formula & symmetry & system & functional & remark & κL reduction at 300 K [%] & thermal resistivity increment ΔW (300 K) [m K/kW] \\
\hline
zinc-blende AsGa & - & arsenic monovacancy (V_As), q = +3, n_def = 1 × 10²⁰ cm⁻³, no scattering by free carriers & r2SCAN + T-matrix and Boltzmann transport & this method missed its lab check on dopants that give free carriers; the defect's scattering is probably a little low; a lower structure may have been missed; this charge state may not be the stable one & 63 & 40 \\
cubic InP & F4̄3m & point defect Si_In, q = +1, n_def = 1 × 10²⁰ cm⁻³, no scattering by free carriers & r2SCAN + T-matrix and Boltzmann transport & this method missed its lab check on dopants that give free carriers; the defect's scattering is probably a little low & 53 & 17 \\
4H-CSi & - & silicon monovacancy (V_Si), 4H, Si(k) site, q = +2, defect concentration 1×10²⁰ cm⁻³, free-carrier scattering neglected, directionally averaged & r2SCAN + T-matrix and Boltzmann transport & this method missed its lab check on dopants that give free carriers; the defect's scattering is probably a little low; the change in the bonds probably reaches beyond the atoms calculated; rough, as its electronic state depends on the k-points; a lower structure may have been missed; this charge state may not be the stable one; sensitive to a small gap between the defect's levels & 66 & 4.6 \\
monoclinic HfO2 & P21/c & vacancy on Hf's site, charge -4, no free-carrier scattering, 1e20 defects/cm³, averaged over directions & HSE06 (partly with r2SCAN force constants) + T-matrix and Boltzmann transport & the same calculation in r2SCAN missed its lab check on dopants that give free carriers; the defect's scattering is probably a little low; the change in the bonds probably reaches beyond the atoms calculated; the host's anharmonic force constants fit less well than usual; a lower structure may have been missed; this charge state may not be the stable one & 35 & 41 \\
c-BN & - & point defect F_N, neutral, defect concentration 1 × 10²⁰ cm⁻³ & HSE06 (partly with r2SCAN force constants) + T-matrix and Boltzmann transport & the same calculation in r2SCAN missed its lab check; from a small supercell, whose images affect the defect strongly; rough, as a distortion around the defect is nearly unstable & 63 & 1.8 \\
zinc-blende AlAs & - & point defect Li_Al, q = -2, n_def = 1 × 10²⁰ cm⁻³, no scattering by free carriers & PBEsol (partly with r2SCAN force constants) + T-matrix and Boltzmann transport & the same calculation in r2SCAN missed its lab check on dopants that give free carriers; the defect's scattering is probably a little low; the change in the bonds probably reaches beyond the atoms calculated & 56 & 18 \\
diamond (C) & - & point defect La_C, q = -1, n_def = 1 × 10²⁰ cm⁻³, no scattering by free carriers & HSE06 (partly with r2SCAN force constants) + T-matrix and Boltzmann transport & the same calculation in r2SCAN missed its lab check on dopants that give free carriers; from a small supercell, whose images affect the defect strongly & 84 & 2.0 \\
zinc-blende AsIn & F4̄3m & point defect Ti_In, q = +1, n_def = 1 × 10²⁰ cm⁻³, no scattering by free carriers & PBEsol (partly with r2SCAN force constants) + T-matrix and Boltzmann transport & the same calculation in r2SCAN missed its lab check on dopants that give free carriers; the defect's scattering is probably a little low; the host's gap nearly or wholly closes in this functional & 39 & 31 \\
rhombohedral GaInO₄Zn & R3m & zinc monovacancy (V_Zn), ordered structure, charge state -2, phonon-carrier scattering neglected, defect concentration 1×10²⁰ cm⁻³, directionally averaged & HSE06 (partly with r2SCAN force constants) + T-matrix and Boltzmann transport & the same calculation in r2SCAN missed its lab check on dopants that give free carriers; the defect's scattering is probably a little low; the real, disordered material conducts heat much less well; probably a little high, from the phonon mesh; a lower structure may have been missed; this charge state may not be the stable one & 25 & 13 \\
β-Ga2O3 & C2/m & vacancy on Ga's site, octahedral Ga site, charge -3, no free-carrier scattering, 1e20 defects/cm³, averaged over directions & HSE06 (partly with r2SCAN force constants) + T-matrix and Boltzmann transport & the same calculation in r2SCAN missed its lab check on dopants that give free carriers; the defect's scattering is probably a little low; probably a little high, from the phonon mesh; a lower structure may have been missed; this charge state may not be the stable one & 24 & 19 \\
wurtzite AlN & - & point defect Mnᵢ, charge state +1, free-carrier scattering neglected, defect concentration 1 × 10²⁰ cm⁻³, directionally averaged & HSE06 (partly with r2SCAN force constants) + T-matrix and Boltzmann transport & the same calculation in r2SCAN missed its lab check on dopants that give free carriers; the defect's scattering is probably a little low & 47 & 2.6 \\
zinc-blende GeSi & - & point defect Pd_Si, ordered cell, neutral defect density 1e20 cm⁻³ & r2SCAN + T-matrix and Boltzmann transport & this method missed its lab check; may not be converged in the phonon mesh; rough, as its electronic state depends on the k-points; the real, disordered material conducts heat much less well; rough, as an atom is too loosely held to be harmonic & 86 & 47 \\